DFT results

With r2SCAN+rVV10, we obtain for SnSe (P3m1) (-2.4% biaxial strain in the (0001) plane) (remark: without LO-TO splitting) a highest phonon wavenumber at q = 0 (without LO–TO splitting) of 217 cm⁻¹.
With DFT-r2SCAN, we obtain for tetragonal Rb$_2$CdZrO$_4$ (I$\bar{4}$) (in the K$_2$CdZrO$_4$ lattice) (remark: without LO-TO splitting) a highest phonon wavenumber at q = 0 (without LO–TO splitting) of 753 cm⁻¹.